Within r2SCAN+U, Rb2KMoO4 [C2] is found to have an energy above hull of 18 meV/atom and a density of 3.79 g/cm³.

AlZn₃Hf₃ [Imm2, orthorhombic] was studied in r2SCAN, where its formation energy equals -0.3 eV per atom.

C11H21N3 [Cc] was studied in r2SCAN+rVV10, where its formation energy equals -0.1 eV per atom.

Pt₆PdNi₅ [Immm, orthorhombic] was studied in r2SCAN, where its states at the Fermi level equals 0.97 per eV per atom.

Within r2SCAN, Lu4Hf3O12 [P-1] is found to have a gap slope with pressure of 6.2 meV/GPa, a theoretical gap slope with log volume of -1.13 eV and a hydrostatic bulk modulus of 184 GPa.

FeBON [P4/nmm, tetragonal] was studied in r2SCAN, where its interband ε2 (3 eV) equals 8.6 and its interband ε2 (5 eV) equals 3.2.

Within r2SCAN+rVV10, PaCs₄O₅ [I4, tetragonal] is found to have a site moments (Pa) of 0.07 μB.

TaC2H6TeCl5 [Cmc21] was studied in r2SCAN+rVV10, where its field gradient Vzz (Te) equals -54.8 ×10²¹ V/m² and its field gradient's asymmetry (Te) equals 0.61.